First-principles data

crystal & symmetry & case & functional & remark & result \\
\hline
the gas-phase dissociative electron attachment e⁻ + Cu(Me-amd)2 → Cu(Me-amd) + Me-amd⁻ & - & Me-amd: N,N'-dimethylacetamidinato & r²SCAN-D4//ωB97X-D3(BJ) & not checked against measurements & thermochemical reaction threshold ΔE(0 K) 1.50 eV \\
dried non-crystalline SiO₂ with strained, surface-exposed Si and free OH at an areal density of 1.4 nm⁻² & - & Si atom (bonded to H and 3 N) of intact adsorbed SiH(NMe2)3, coverage 0.69 per nm² & HSE06 ΔSCF on r²SCAN+rVV10 geometries & not checked against measurements; one small patch, and a learned potential made the glass; the surface is metastable, as it has a lower form; at best metastable, as a reacted form is lower & Si 2p3/2 binding energy shift referenced to Si bonded to H and 3 N in gaseous SiH(NMe2)3 1.39 eV \\
Al(CH₃CH(CH₂)CH₃)3F* ⟶ Al(CH₃CH(CH₂)CH₃)2F* + CH₃CH(CH₂)CH₃* over Al-terminated D023-ZrAl₃(110) & - & - & rev-vdW-DF2 & this method missed its lab check & intrinsic activation energy of the surface step, from the adsorbed reactant 0.64 eV \\
titanium disilicide (TiSi₂) & No. 70 & Ga randomly substituted for Si, 2.9 per 100 lattice sites, or 4% of the Si sites, atoms at rest, averaged over directions & PBEsol + Kubo-Greenwood & the extrapolation to zero broadening is over 20% unsure; may be somewhat high, as the method gives the perfect crystal a resistivity too & residual resistivity ρ0 8.0 μΩ cm; residual electrical resistivity normalized by defect concentration 2.8 μΩ cm per % of sites \\
amorphous multicomponent oxide with In, Ga and Zn cations in a mole ratio of 3:2:1 & - & Ga atom (bonded to 4 O at 1.82 to 1.86 Å), defect-free, quenched sample 4 & r2SCAN meta-GGA & such values missed their lab check; a learned potential made the glass & ⁷¹Ga quadrupolar coupling constant C_Q -16.1 MHz; ηQ 0.69 \\
bare Si0.5Ge0.5(100), with buckled dimers (p(2×2)) & - & O atom (bonded to O, and to Ge of the surface) of intact adsorbed O3, coverage 0.82 per nm² & r²SCAN on r²SCAN+rVV10 geometries & one random arrangement of the alloy; at best metastable, as a reacted form is lower & Q_Bader of O (ground state) -0.53 e \\
adsorbate-free β-Si₃N₄(0001) & - & surface Si atom (bonded to 3 N and H; 0.4 Å below the adsorbate-free surface's top heavy atom; one of 3 alike) beside intact adsorbed trisilylamine, coverage 0.67 per nm² & r²SCAN ΔSCF on r²SCAN+rVV10 geometries & its lab check passed, but had no case like this; the surface is metastable, as it has a lower form; at best metastable, as a reacted form is lower & Si 2p3/2 binding energy (referenced to the vacuum level of the adsorbate-free surface, calibrated to one measured line) 106.97 eV; Si 2p3/2 relative binding energy (substrate line set to zero) 0.16 eV; initial-state component of the Si 2p3/2 binding energy shift with respect to the substrate line 0.30 eV; screening component of the substrate-referenced silicon 2p3/2 binding-energy shift -0.14 eV \\
W-substituted BaTiO₃ perovskite (1 W replacing Ti, 1 Ba vacancy, 8-f.u. cell) & - & lowest arrangement found, stress-free, space group R3m & HSE06 on r²SCAN+rVV10 geometries & not checked against measurements & calculated bandgap 3.27 eV \\
HZO (HfZrO₄) & No. 7 & La–N defect pair (La_Hf–N_O), polar orthorhombic phase, Hf and Zr in alternate (001) planes, charge +1, spin 1/2, on the O site with 2 Hf and 2 Zr at a mean 2.19 Å, about C1 symmetry, nucleus: Zr with 7 O at 2.00 to 2.38 Å and 1 N at 2.15 Å, 2.15 Å from the atom with the most spin & HSE06 hybrid DFT & this charge is never the stable one & CQ(⁹¹Zr) 50.7 MHz; quadrupolar asymmetry parameter ηQ 0.78; site spin magnetisation (Voronoi-cell integration) -0.006 electrons; PAW-sphere s spin population of the atom -0.002 electrons; Nd↑ − Nd↓ in the atom's PAW sphere -0.005 electrons \\
amorphous In-Zn oxide (In:Zn = 1:5) & - & Zn atom (bonded to 4 O; 3.21 Å from the defect) at interstitial H (charge -1; as H on metal; nearest metals Zn at 1.7 Å, Zn at 1.7 Å, Zn at 2.9 Å, Zn at 3.1 Å and Zn at 3.2 Å) & r2SCAN meta-GGA & such values missed their lab check; a learned potential made the glass; usually not the lowest form at this charge & ⁶⁷Zn quadrupolar coupling constant C_Q -22.7 MHz; ηQ 0.64 \\
RuCl₂(CO)₃(a) → RuCl₂(CO)₂(a) + CO(a) on Al-terminated RuAl(100) with 3.7 adsorbed C₂H₅ per nm² & - & 1.07 nm² cell & RPBE//rev-vdW-DF2 & - & ETS relative to the gas-phase reactant -0.02 eV \\
H at an interstitial site in amorphous In-Ga-Zn oxide (In:Ga:Zn = 5:1:3 at. ratio) & - & 168-atom sample no. 1 & HSE06 (relaxed in HSE06) + transition-state theory with r²SCAN prefactors & a learned potential made the glass; the activation energy is too high, to judge by measurements & log10 of the diffusion prefactor in cm²/s (charge +1, 100 to 400 °C) -1.3 \\
the reaction Al(CH3CH(CH2)CH3)3* → Al(CH3CH(CH2)CH3)2* + CH3CH(CH2)CH3* on Al/Ni-terminated NiAl(110) precovered with 6.1 Cl per nm² & - & 1.64 nm² cell & harmonic transition-state theory on optB88-vdW//rev-vdW-DF2 & the same calculation in rev-vdW-DF2 missed its lab check on clean surfaces' barriers; the layer rearranges into a higher form than its reference, and a lower one may exist; an adsorbed state may be short-lived; it may split as it lands; the saddle has no imaginary mode on a rigid slab; the search may have missed a lower arrangement of the layer; the saddle is mainly another motion than the bond's breaking; may be too fast, as any rise to the separated fragments isn't counted & 200 °C forward rate constant, log10(k/s⁻¹) 7.4; 300 °C forward rate constant, log10(k/s⁻¹) 8.2; 400 °C forward rate constant, log10(k/s⁻¹) 8.8 \\
amorphous phase of TeO₂ & - & reaction Te-O + H2O → Te-OH + H-O of one molecule with one Te-O bond, at one 1.86 Å bond picked as typical, with the attacked Te bonded to 4 O, and the leaving O to 2 Te at an angle of 156° to the bond & r²SCAN+rVV10 & a learned potential made the glass; other bonds change too & zero-point energy (ZPE) contribution to the transition state energy, referenced to the isolated molecule and the empty glass 0.08 eV \\
substitutional Fe on the N site (Fe_N) in freestanding monolayer h-BN & - & - & HSE06 hybrid DFT & such values missed their lab check & (+2/+1) charge transition level above the VBM -1.25 eV; ε(+2/+1) − E_vac -7.81 eV; (+1/0) charge transition level above the VBM 1.83 eV; ε(+1/0) − E_vac -4.74 eV; acceptor ionization energy (0/−1) 4.60 eV; ε(0/-1) − E_vac -1.97 eV \\
interstitial oxygen in amorphous gallium zinc oxide (Ga:Zn = 1:2) & - & at a site where it rests at charge 0 as a peroxide ion, with O bonded to Zn at 1.96 Å, Ga at 1.98 Å, and O bonded to Ga at 1.89 Å, Zn at 2.08 Å, Fermi level at the conduction band minimum, against ½O2 & DD-PBE0 & a learned potential made the glass; not checked against measurements, and a related check on crystals missed; a single hole may be bound too weakly; one site in one model & formation energy in charge state -1 -0.77 eV \\
polar o-phase (Pca21) Hf₀.₅Zr₀.₅O₂(001) with IrAl(110) top and bottom contacts shorted together & - & 8 cation planes thick, ordered alloy, CsCl-type IrAl strained to fit the film, abrupt single-domain model, polarization counted from cubic fluorite, polarized from bottom to top, with one O moved from the film's outermost layer into the electrode at the top interface, one per 79 Å², neutral cell, planes counted from the interface that the polarization points away from & r²SCAN+rVV10 & not checked against measurements; an electrode reconstructed; the defect may be spread over several sites & cation ⟨q_Bader⟩ in cation layer 1 2.54 e; cation ⟨q_Bader⟩ in cation layer 2 2.67 e; cation ⟨q_Bader⟩ in cation layer 3 2.67 e; cation ⟨q_Bader⟩ in cation layer 4 2.67 e; cation ⟨q_Bader⟩ in cation layer 5 2.67 e; cation ⟨q_Bader⟩ in cation layer 6 2.67 e \\
short-circuited Pt(001)/BaTiO₃(001)/Pt(001) capacitor with a tetragonal P4mm film & - & 17 cation planes thick, ending in BaO, fcc Pt strained to fit the film, abrupt single-domain model, with Sr in place of all the outermost cations at its top interface & TASK on r²SCAN+rVV10 geometries & not checked against measurements & change in mean electron barrier of both interfaces on polarization reversal (Pup − P_down) -0.45 eV \\
Br-substituted a-HfO₂ that started with 6.7 OH per nm², with 6.7 Br per nm² replacing OH & - & recoil ejection of HfBr3 from the surface, kick along the outward normal to the group HfBr3 as a whole with ligands that it shared with its neighbours, which has 2 Hf-O and 1 Br-Hf bonds to the surface and whose Hf lies 2.07 Å below the highest atom, 1.19 nm² cell at 0 K, one trajectory after a recoil of 10.58 eV, the departing fragment being the kicked atoms with any ligands that hung on them, less any that have broken away & r²SCAN molecular dynamics & a learned potential made the glass & vertical rise of the escaping fragment at 26.04 fs 0.56 Å; vertical rise of the escaping fragment at 50.04 fs 1.01 Å; vertical rise of the escaping fragment at 80.04 fs 1.53 Å; vertical rise of the escaping fragment at 113.04 fs 2.03 Å; vertical rise of the escaping fragment at 149.04 fs 2.52 Å; vertical rise of the escaping fragment at 191.04 fs 3.02 Å \\
GaP:O (F-43m, N_O = 7.7×10²⁰ cm⁻³, 3.12% of P sites) & - & periodic array of neutral dopants, at the undoped r2SCAN lattice, no spin-orbit coupling & LAK on r²SCAN geometries & not checked against measurements & impurity scattering potential for electrons (rms matrix element times cell volume) at q = 1.15 Å⁻¹ and 0.03 eV from the conduction band edge 30 eV Å³ \\
rutile TiO2 & P42/mnm & Cr on Ti's site, net spin 1 μB at charge +1 and 2 μB at charge 0 & HSE06 hybrid DFT & depends on the cell's size & generalized coordinate change ΔQ, charge states +1/0 3.55 amu^½ Å; largest single-atom relaxation between charge states +1 and 0 0.13 Å \\
heavily cadmium-doped 4H-SiC (P6_3mc) with 1.56% carbon-site substitution (7.6×10²⁰ cm⁻³) & - & periodic array of neutral dopants, site beside 4 Si (hexagonal), at the undoped r2SCAN lattice, site symmetry 3m, no spin-orbit coupling & LAK on r²SCAN geometries & not checked against measurements & ratio of doped to undoped valence-band velocity, folding-corrected, at the level for one hole per dopant 0.91; spectral weight retained by the unfolded valence band at the level one hole per dopant would reach 85 %; Cd share of the valence band at the Fermi level for one hole per dopant 0.3 %; pristine-crystal projected weight of the VB on the substituted atom at the level one hole per dopant would reach 1.2 % \\
amorphous AlOF & - & ligand transfer F* + AlH(CH3)2 → H* + AlF(CH3)2, which hands H to a top Al atom (originally bonded to 4 F and 2 O), 1.39 nm² cell & r²SCAN+rVV10 & this method missed its lab check on barriers; a higher saddle may lie on the way; a lower path may exist; one site of one small amorphous model; the barrier may be largely the molecule's release from another site; the saddle may be that of another motion; the starting site has a lower form & activation energy Ea, referenced to the adsorbed state 1.71 eV; ETS − E_separated reactants -0.29 eV; transition-state energy relative to the adsorbed products 1.37 eV \\
Rh at the (101̄2)[12̄10] symmetric tilt grain boundary of hcp Ru & - & one solute atom per 0.69 nm² & r2SCAN meta-GGA & only its sign was checked against measurements & ΔW_sep per solute atom (Rice-Wang), solute at the most stable site of either fracture surface, negative for embrittlement -0.31 eV; ΔW_sep (solute at its lowest-energy fracture-surface site) -0.07 J m⁻² \\